CdLa3O in #221, ε_[110] = +2%, uniaxial; optB88-vdW (remark: doubtful); average DOS within approximately ±0.2 eV of the Fermi level 0.693 states/eV per atom
NbRuO4 in #65; PBEsol+SOC; average DOS within approximately ±0.2 eV of the Fermi level 0.677 states/eV per atom
YOs2GeAs in #107; r2SCAN+SOC; average DOS within approximately ±0.2 eV of the Fermi level 0.391 states/eV per atom
FeS in P4/nmm, +2% uniaxial strain along [100], other dimensions held; rVV10; average DOS within approximately ±0.2 eV of the Fermi level 0.544 states/eV per atom; Fermi velocity averaged over the Fermi surface 2.942 10⁵ m/s; energy relative to the unstrained structure 2.990 meV/atom; σ (uniaxial, tension positive) 3.006 GPa